Relaxed structures from a DFT study of La on Hf's site next to Ta on Hf's site in HfO2 (Pca21)

They can include metastable forms and reference structures, such as a clean host or a free molecule. Learned potentials proposed many of the starting structures, and made any amorphous part.

A periodic cell (Hf46LaO96Ta, charge -3, net moment 1 μB), relaxed in DD-r2SCAN (21.2% exact exchange):
144
Lattice="-5.2256 -10.0338 5.043 -5.2256 5.0169 -10.086 5.2256 -5.0169 -10.086" pbc="T T T"
Hf -0.176 -1.184 -17.603
O -1.381 -4.806 -16.402
O -1.346 0.224 -16.283
O -0.714 -2.163 -15.806
Hf -2.41 -6.156 -15.146
Hf 0.179 -3.859 -15.139
Hf -2.462 -1.162 -15.107
O -3.731 -5.121 -13.992
O -1.165 -4.831 -13.864
O -3.853 -0.222 -13.841
O -1.233 0.196 -13.817
O -1.939 -7.176 -13.313
O -4.556 -2.879 -13.282
O 0.679 -2.857 -13.345
O -1.94 -2.173 -13.294
O -4.568 -7.891 -12.799
Hf -0.17 -6.187 -12.607
Hf -2.815 -3.909 -12.615
Hf 2.429 -3.834 -12.622
Hf -0.191 -1.186 -12.594
Hf -2.803 1.178 -12.576
Hf -2.788 -8.851 -12.522
Ta -5.842 -6.407 -12.363
O -1.366 -9.845 -11.364
O -4.018 -5.27 -11.38
O 1.166 -5.186 -11.36
O 3.696 -4.938 -11.388
O -3.996 -10.264 -11.295
O -1.403 -4.819 -11.348
O -4.016 -0.207 -11.33
O -1.41 0.188 -11.328
O 1.858 -2.818 -10.869
O -0.705 -7.163 -10.801
O -3.314 -2.882 -10.781
O -5.898 -2.141 -10.766
O -0.703 -2.147 -10.76
O -3.286 2.112 -10.707
O -3.196 -7.983 -10.567
O -5.755 -7.005 -10.357
Hf -2.459 -11.2 -10.115
Hf 0.174 -8.85 -10.119
Hf -2.47 -6.167 -10.09
Hf -5.044 -3.893 -10.111
Hf 0.191 -3.856 -10.063
Hf -2.455 -1.184 -10.082
Hf -5.066 1.173 -10.069
Hf -5.033 -8.873 -10.029
Hf 2.734 -6.193 -10.019
O -1.25 -9.798 -8.872
O 1.308 -5.237 -8.851
O -3.848 -10.239 -8.811
O -3.851 -5.216 -8.829
O -6.474 -4.786 -8.806
O -1.248 -4.789 -8.824
O -3.831 -0.212 -8.818
O -6.434 0.17 -8.828
O -1.229 0.197 -8.828
O 3.874 -4.962 -8.66
O -1.936 -12.202 -8.382
O 0.676 -7.874 -8.289
O 3.318 -7.264 -8.266
O -4.513 -2.87 -8.261
O -7.129 -2.153 -8.277
O -1.906 -2.157 -8.253
O -1.926 -7.104 -8.207
O 0.771 -2.833 -8.21
O -4.542 2.133 -8.239
O -4.568 -7.918 -8.141
O -7.205 -7.134 -8.137
Hf -0.181 -11.15 -7.679
Hf 2.421 -8.884 -7.56
Hf -2.791 -8.814 -7.59
Hf -5.433 -6.179 -7.579
Hf -0.139 -6.153 -7.555
Hf -8.014 -3.865 -7.572
Hf -2.784 -3.862 -7.563
Hf -5.383 -1.186 -7.572
Hf -0.166 -1.156 -7.573
Hf -2.784 1.164 -7.575
Hf 2.558 -3.639 -7.405
O 1.189 -10.217 -6.365
O -9.139 -5.303 -6.354
O -4.027 -10.196 -6.331
O -1.392 -9.681 -6.328
O -3.994 -5.222 -6.32
O 1.248 -5.187 -6.298
O -6.584 -4.788 -6.298
O -1.377 -4.808 -6.3
O -3.99 -0.206 -6.31
O -1.396 0.193 -6.308
O -0.853 -12.023 -6.053
O 1.898 -7.864 -5.761
O -8.419 -2.778 -5.834
O -3.315 2.147 -5.768
O -3.302 -7.884 -5.708
O -5.916 -7.141 -5.71
O -0.654 -7.129 -5.688
O -3.275 -2.88 -5.738
O -5.84 -2.123 -5.728
O -0.658 -2.15 -5.737
O 1.936 -2.953 -5.497
Hf -2.455 -11.12 -5.163
Hf -5.073 -8.848 -5.05
Hf -5.052 -3.857 -5.051
Hf 0.17 -8.896 -5.01
Hf -7.683 -6.157 -5.035
Hf -2.424 -6.201 -5.047
Hf 0.155 -3.868 -5.005
Hf -2.425 -1.177 -5.042
La 0.04 -13.725 -4.945
O -3.858 -10.245 -3.805
O -1.274 -9.924 -3.751
O -3.822 -5.215 -3.8
O -6.426 -4.827 -3.79
O -1.232 -4.845 -3.768
O -3.812 -0.198 -3.791
O -1.219 0.197 -3.784
O -1.748 -12.385 -3.691
O -8.998 -5.249 -3.676
O -1.912 -2.181 -3.255
O -4.531 -7.892 -3.228
O -7.13 -7.187 -3.209
O -1.926 -7.189 -3.211
O -4.533 -2.869 -3.22
O 0.639 -2.907 -3.127
Hf -2.793 -8.897 -2.528
Hf -5.392 -6.19 -2.54
Hf -0.172 -6.204 -2.504
Hf -2.781 -3.857 -2.531
Hf -0.175 -1.166 -2.488
O -4.03 -10.204 -1.278
O -4.004 -5.21 -1.289
O -1.401 -4.82 -1.259
O -1.365 -9.737 -1.213
O -3.313 -7.871 -0.718
O -5.918 -7.161 -0.721
O -3.318 -2.854 -0.729
O -0.69 -2.153 -0.663
Hf -2.439 -11.211 -0.008
Hf -5.063 -8.863 0
Hf -2.424 -6.204 -0.003
O -3.878 -10.218 1.23
O -3.819 -5.179 1.2
O -4.516 -7.847 1.779

A periodic cell (Hf46LaO96Ta), relaxed in r2SCAN:
144
Lattice="-5.2462 -10.0603 5.0588 -5.2462 5.0301 -10.1176 5.2462 -5.0301 -10.1176" pbc="T T T"
Hf -0.179 -1.193 -17.689
O -1.285 -4.731 -16.507
O -1.405 0.198 -16.436
O -3.302 -2.866 -15.86
O -0.676 -2.128 -15.839
Hf 0.169 -3.87 -15.174
Hf -2.453 -1.17 -15.161
La -2.553 -6.297 -15.133
O -3.839 -0.165 -13.914
O -1.219 0.203 -13.899
O -3.97 -5.082 -13.801
O -1.156 -4.774 -13.817
O -4.453 -7.819 -13.492
O -4.535 -2.776 -13.359
O 0.727 -2.846 -13.343
O -1.927 -2.136 -13.327
O -1.854 -7.228 -13.052
Hf -5.413 -6.178 -12.66
Hf 2.451 -3.857 -12.652
Hf -2.808 -8.917 -12.614
Hf -0.147 -6.193 -12.594
Hf -2.784 -3.829 -12.615
Hf -0.165 -1.172 -12.643
Hf -2.79 1.173 -12.645
O -4.03 -10.259 -11.386
O -1.392 -9.867 -11.382
O 1.24 -5.215 -11.364
O 3.838 -4.85 -11.38
O -4.034 -0.199 -11.379
O -1.408 0.205 -11.375
O -4.015 -5.24 -11.345
O -1.397 -4.818 -11.338
O -3.326 -7.927 -10.786
O -5.929 -7.201 -10.836
O -3.321 -2.859 -10.814
O 1.934 -2.867 -10.827
O -5.957 -2.166 -10.819
O -0.694 -2.155 -10.812
O -3.319 2.128 -10.802
O -0.641 -7.149 -10.699
Hf -2.453 -11.238 -10.118
Hf -5.082 -8.899 -10.102
Hf 0.18 -8.885 -10.1
Hf -2.45 -6.212 -10.115
Hf 2.782 -6.219 -10.108
Hf -5.062 -3.853 -10.118
Hf 0.168 -3.855 -10.109
Hf -2.447 -1.162 -10.114
Hf -5.086 1.156 -10.107
O -3.836 -10.26 -8.853
O -1.221 -9.86 -8.85
O -6.485 -4.821 -8.861
O -3.833 -0.191 -8.85
O -6.476 0.109 -8.879
O -1.221 0.203 -8.851
O -3.852 -5.238 -8.84
O 1.404 -5.226 -8.85
O -1.225 -4.823 -8.838
O 4.022 -4.849 -8.841
O -1.904 -12.24 -8.319
O -4.567 -7.91 -8.276
O 0.714 -7.894 -8.301
O -7.172 -7.195 -8.316
O -1.943 -7.185 -8.265
O 3.325 -7.212 -8.295
O -4.528 -2.86 -8.328
O 0.708 -2.865 -8.293
O -7.213 -2.284 -8.26
O -1.919 -2.157 -8.288
O -4.562 2.144 -8.286
Ta -8.063 -3.903 -7.656
Hf -0.189 -11.227 -7.596
Hf -2.803 -8.888 -7.581
Hf 2.453 -8.897 -7.567
Hf -5.42 -6.206 -7.598
Hf -0.173 -6.203 -7.605
Hf -2.787 -3.861 -7.592
Hf 2.456 -3.866 -7.589
Hf -5.374 -1.166 -7.579
Hf -0.166 -1.171 -7.592
Hf -2.786 1.176 -7.589
O 1.088 -10.123 -6.387
O -9.282 -5.355 -6.372
O -6.72 -4.845 -6.406
O -4.046 -10.25 -6.317
O -1.456 -9.89 -6.324
O -4.039 -5.23 -6.326
O 1.219 -5.234 -6.328
O -1.397 -4.832 -6.327
O -3.98 -0.224 -6.324
O -1.388 0.205 -6.328
O -8.621 -3.127 -5.98
O -5.813 -2.242 -5.863
O -0.663 -12.233 -5.773
O -3.329 -7.895 -5.753
O -5.951 -7.173 -5.765
O -0.708 -7.175 -5.779
O 1.933 -2.875 -5.776
O -0.672 -2.149 -5.759
O -3.316 2.161 -5.773
O -3.254 -2.905 -5.748
Hf 0.14 -13.992 -5.096
Hf -2.459 -11.236 -5.054
Hf -5.085 -8.883 -5.061
Hf -7.723 -6.211 -5.078
Hf -2.454 -6.197 -5.067
Hf -5.043 -3.866 -5.057
Hf 0.171 -3.866 -5.073
Hf -2.442 -1.178 -5.065
Hf 0.136 -8.842 -5.034
O -3.854 -10.262 -3.795
O -1.262 -9.851 -3.8
O -9.12 -5.238 -3.813
O -3.845 -5.246 -3.788
O -6.486 -4.82 -3.831
O -1.224 -4.825 -3.802
O -3.817 -0.189 -3.794
O -1.192 0.18 -3.799
O -4.535 -2.864 -3.251
O 0.707 -2.859 -3.252
O -1.898 -12.235 -3.238
O -4.562 -7.903 -3.227
O -7.183 -7.177 -3.233
O -1.931 -7.189 -3.244
O -1.938 -2.172 -3.234
Hf -2.799 -8.886 -2.538
Hf -5.425 -6.194 -2.545
Hf -0.178 -6.177 -2.527
Hf -2.803 -3.865 -2.54
Hf -0.199 -1.214 -2.539
O -4.017 -10.269 -1.262
O -1.394 -9.868 -1.277
O -4.023 -5.237 -1.267
O -1.417 -4.828 -1.269
O -3.323 -7.91 -0.712
O -5.938 -7.19 -0.712
O -3.32 -2.875 -0.719
O -0.712 -2.182 -0.706
Hf -2.431 -11.254 -0.032
Hf -5.084 -8.889 -0.028
Hf -2.468 -6.199 -0.031
O -3.791 -10.225 1.259
O -3.834 -5.261 1.265
O -4.521 -7.937 1.816

A periodic cell (Hf46LaO96Ta, charge -1, net moment 1 μB), relaxed in r2SCAN:
144
Lattice="-5.2462 -10.0603 5.0588 -5.2462 5.0301 -10.1176 5.2462 -5.0301 -10.1176" pbc="T T T"
Hf -0.169 -1.209 -17.662
O -1.393 -4.825 -16.446
O -1.407 0.202 -16.388
O -0.705 -2.17 -15.85
Hf -2.432 -6.177 -15.18
Hf 0.18 -3.87 -15.176
Hf -2.459 -1.171 -15.155
O -3.861 -5.244 -13.91
O -1.22 -4.819 -13.903
O -3.843 -0.189 -13.901
O -1.223 0.202 -13.887
O -1.925 -7.201 -13.358
O 0.68 -2.873 -13.355
O -4.552 -2.877 -13.344
O -1.939 -2.155 -13.331
O -4.49 -7.832 -12.942
Hf -2.764 -8.893 -12.568
Ta -5.439 -6.176 -12.617
Hf -0.178 -6.203 -12.646
Hf -2.798 -3.866 -12.647
Hf 2.439 -3.853 -12.646
Hf -0.173 -1.169 -12.645
Hf -2.795 1.18 -12.626
O -1.38 -9.88 -11.377
O -4.034 -5.251 -11.401
O 1.166 -5.22 -11.372
O 3.715 -4.96 -11.43
O -1.423 -4.839 -11.378
O -4.027 -0.213 -11.378
O -1.403 0.196 -11.372
O -4.038 -10.265 -11.327
O -5.969 -7.179 -10.829
O -0.699 -7.198 -10.826
O -3.319 -2.89 -10.813
O 1.912 -2.858 -10.827
O -5.94 -2.18 -10.843
O -0.703 -2.16 -10.821
O -3.304 2.129 -10.78
O -3.248 -7.965 -10.647
Hf -2.474 -11.235 -10.124
Hf -5.087 -8.876 -10.11
Hf 0.177 -8.893 -10.134
Hf -2.45 -6.203 -10.095
Hf 2.76 -6.242 -10.09
Hf -5.076 -3.864 -10.116
Hf 0.163 -3.857 -10.117
Hf -2.453 -1.178 -10.119
Hf -5.075 1.163 -10.108
O -1.251 -9.833 -8.876
O -3.852 -5.227 -8.859
O -6.472 -4.836 -8.862
O -6.456 0.167 -8.856
O -1.22 0.188 -8.854
O -3.863 -10.269 -8.827
O 1.358 -5.241 -8.847
O -1.229 -4.826 -8.848
O -3.837 -0.215 -8.848
O 3.901 -4.981 -8.727
O -1.946 -12.238 -8.374
O -4.587 -7.892 -8.263
O 0.684 -7.899 -8.301
O 3.329 -7.282 -8.29
O -7.186 -7.185 -8.289
O -4.543 -2.876 -8.299
O 0.715 -2.861 -8.294
O -7.142 -2.178 -8.326
O -1.92 -2.167 -8.294
O -4.554 2.136 -8.278
O -1.934 -7.151 -8.243
Hf -0.199 -11.189 -7.661
Hf -2.82 -8.86 -7.607
Hf 2.44 -8.914 -7.582
Hf -5.429 -6.185 -7.576
Hf -0.169 -6.199 -7.576
Hf -8.043 -3.86 -7.592
Hf -2.79 -3.861 -7.588
Hf 2.445 -3.883 -7.58
Hf -5.405 -1.181 -7.587
Hf -0.167 -1.171 -7.59
Hf -2.789 1.165 -7.594
O -9.178 -5.317 -6.366
O -4.034 -10.241 -6.314
O 1.195 -10.244 -6.338
O -1.421 -9.713 -6.328
O -4.017 -5.221 -6.33
O 1.224 -5.222 -6.312
O -6.618 -4.799 -6.321
O -1.394 -4.816 -6.321
O -4.012 -0.2 -6.321
O -1.4 0.197 -6.323
O -0.865 -12.038 -5.987
O -8.448 -2.777 -5.862
O -3.343 -7.876 -5.757
O 1.922 -7.901 -5.754
O -5.96 -7.177 -5.763
O -3.304 -2.871 -5.767
O 1.92 -2.859 -5.766
O -0.688 -2.157 -5.768
O -3.334 2.162 -5.781
O -0.672 -7.15 -5.723
O -5.884 -2.121 -5.739
Hf -2.47 -11.174 -5.087
Hf -5.092 -8.869 -5.058
Hf 0.157 -8.891 -5.066
Hf -2.447 -6.197 -5.065
Hf -5.073 -3.851 -5.059
Hf -2.442 -1.176 -5.054
La 0.061 -13.763 -4.964
Hf -7.719 -6.175 -5.05
Hf 0.169 -3.849 -5.048
O -3.856 -10.246 -3.781
O -1.242 -9.854 -3.77
O -3.835 -5.222 -3.805
O -6.45 -4.838 -3.794
O -1.215 -4.836 -3.794
O -3.841 -0.2 -3.789
O -1.217 0.196 -3.793
O -9.031 -5.268 -3.672
O -1.852 -12.301 -3.331
O -1.913 -2.189 -3.261
O -4.548 -7.895 -3.24
O -7.154 -7.215 -3.229
O -1.933 -7.184 -3.232
O -4.545 -2.869 -3.224
O 0.697 -2.868 -3.22
Hf -2.808 -8.878 -2.528
Hf -5.418 -6.205 -2.538
Hf -0.169 -6.206 -2.537
Hf -2.787 -3.868 -2.541
Hf -0.171 -1.167 -2.502
O -4.029 -10.254 -1.269
O -1.404 -9.882 -1.283
O -4.02 -5.24 -1.278
O -1.399 -4.842 -1.267
O -3.317 -7.905 -0.705
O -5.944 -7.189 -0.712
O -3.327 -2.887 -0.721
O -0.693 -2.179 -0.685
Hf -2.47 -11.23 0.01
Hf -5.086 -8.886 0.004
Hf -2.438 -6.211 -0.005
O -3.86 -10.243 1.245
O -3.835 -5.214 1.235
O -4.553 -7.879 1.816

A periodic cell (Hf46LaO96Ta, charge -3, net moment 1 μB), relaxed in r2SCAN:
144
Lattice="-5.2462 -10.0603 5.0588 -5.2462 5.0301 -10.1176 5.2462 -5.0301 -10.1176" pbc="T T T"
Hf -0.178 -1.189 -17.658
O -1.391 -4.817 -16.451
O -1.357 0.22 -16.328
O -0.716 -2.171 -15.854
Hf -2.419 -6.173 -15.196
Hf 0.181 -3.871 -15.189
Hf -2.472 -1.167 -15.155
O -3.738 -5.133 -14.035
O -1.163 -4.843 -13.905
O -3.864 -0.225 -13.881
O -1.234 0.198 -13.854
O -1.945 -7.195 -13.356
O 0.68 -2.864 -13.386
O -4.575 -2.887 -13.322
O -1.949 -2.18 -13.334
O -4.582 -7.893 -12.846
Hf -2.823 -3.919 -12.657
Hf 2.438 -3.844 -12.664
Hf -2.799 -8.871 -12.564
Hf -0.169 -6.204 -12.648
Hf -0.194 -1.191 -12.634
Hf -2.815 1.181 -12.615
Ta -5.873 -6.433 -12.407
O -1.377 -9.868 -11.399
O -4.036 -5.287 -11.418
O 1.167 -5.2 -11.394
O 3.706 -4.951 -11.422
O -1.411 -4.83 -11.381
O -4.036 -0.21 -11.362
O -1.421 0.19 -11.359
O -4.018 -10.291 -11.33
O 1.869 -2.825 -10.902
O -0.707 -7.184 -10.835
O -3.326 -2.889 -10.813
O -5.921 -2.152 -10.802
O -0.705 -2.154 -10.793
O -3.297 2.119 -10.739
O -3.213 -8 -10.605
O -5.782 -7.029 -10.398
Hf 0.176 -8.873 -10.153
Hf -2.469 -11.229 -10.15
Hf -5.055 -8.9 -10.06
Hf -2.478 -6.182 -10.125
Hf 2.744 -6.209 -10.05
Hf -5.06 -3.906 -10.148
Hf 0.195 -3.866 -10.096
Hf -2.464 -1.187 -10.113
Hf -5.085 1.177 -10.102
O -1.252 -9.821 -8.9
O 1.316 -5.255 -8.876
O -3.864 -5.233 -8.856
O -1.25 -4.8 -8.85
O -6.454 0.171 -8.853
O -1.228 0.2 -8.852
O -3.86 -10.268 -8.838
O -6.497 -4.797 -8.834
O -3.841 -0.214 -8.843
O 3.894 -4.972 -8.683
O -1.946 -12.233 -8.408
O 0.676 -7.895 -8.314
O 3.328 -7.284 -8.29
O -4.532 -2.877 -8.289
O -7.158 -2.16 -8.303
O -1.915 -2.163 -8.276
O -4.56 2.141 -8.265
O -4.587 -7.935 -8.168
O -7.232 -7.155 -8.163
O -1.935 -7.124 -8.234
O 0.772 -2.841 -8.238
Hf -0.182 -11.179 -7.707
Hf 2.43 -8.909 -7.585
Hf -2.803 -8.835 -7.617
Hf -5.455 -6.194 -7.603
Hf -0.14 -6.168 -7.582
Hf -8.047 -3.875 -7.599
Hf -2.796 -3.872 -7.59
Hf -5.403 -1.191 -7.597
Hf -0.165 -1.161 -7.598
Hf -2.794 1.167 -7.6
Hf 2.565 -3.647 -7.422
O 1.188 -10.245 -6.383
O -9.177 -5.321 -6.372
O -4.049 -10.223 -6.349
O -1.402 -9.699 -6.346
O -4.014 -5.237 -6.339
O 1.248 -5.203 -6.314
O -6.614 -4.798 -6.317
O -1.387 -4.819 -6.318
O -4.009 -0.209 -6.327
O -1.405 0.196 -6.324
O -0.852 -12.05 -6.07
O -8.453 -2.784 -5.855
O 1.907 -7.884 -5.779
O -3.286 -2.886 -5.756
O -0.658 -2.156 -5.754
O -3.326 2.153 -5.785
O -3.316 -7.902 -5.727
O -5.939 -7.16 -5.727
O -0.654 -7.148 -5.704
O -5.862 -2.132 -5.747
O 1.944 -2.958 -5.512
Hf -2.465 -11.144 -5.185
Hf -5.094 -8.871 -5.067
Hf -7.713 -6.172 -5.053
Hf -2.431 -6.218 -5.066
Hf -5.07 -3.868 -5.07
Hf -2.433 -1.181 -5.059
La 0.04 -13.763 -4.964
Hf 0.171 -8.92 -5.028
Hf 0.156 -3.879 -5.022
O -3.868 -10.274 -3.815
O -1.272 -9.952 -3.76
O -3.833 -5.231 -3.81
O -1.232 -4.857 -3.777
O -6.447 -4.838 -3.802
O -3.822 -0.201 -3.8
O -1.22 0.201 -3.793
O -1.762 -12.413 -3.702
O -9.029 -5.258 -3.686
O -1.921 -2.188 -3.264
O -4.55 -7.912 -3.237
O -7.161 -7.205 -3.217
O -1.935 -7.211 -3.222
O -4.551 -2.876 -3.231
O 0.641 -2.912 -3.136
Hf -5.414 -6.205 -2.55
Hf -2.806 -8.921 -2.539
Hf -0.173 -6.221 -2.513
Hf -2.793 -3.868 -2.541
Hf -0.177 -1.169 -2.496
O -4.049 -10.233 -1.279
O -4.025 -5.225 -1.291
O -1.411 -4.831 -1.26
O -1.371 -9.77 -1.222
O -3.322 -7.894 -0.719
O -5.939 -7.18 -0.722
O -3.33 -2.859 -0.731
O -0.691 -2.158 -0.662
Hf -2.451 -11.239 -0.006
Hf -5.084 -8.887 -0.003
Hf -2.432 -6.222 -0.005
O -3.891 -10.246 1.237
O -3.829 -5.195 1.206
O -4.536 -7.867 1.785
